* Mo2GaC (space group R3m): GGA-PBEsol lowest optical phonon at the zone centre (negative if imaginary) 117.8 cm⁻¹, resistivity from phonons at 300 K (in the basal plane) 13.63 μΩ cm, resistivity from phonons at 300 K (along c) 39.41 μΩ cm, electron-phonon coupling constant λ 0.425, electrons' mean free path at 300 K 6.633 nm
* Cl5Fr2OW (space group I4mm), at 4 GPa: PET-MAD-S 1.6 (machine-learned potential) lowest optical phonon at the zone centre (negative if imaginary) 29.81 cm⁻¹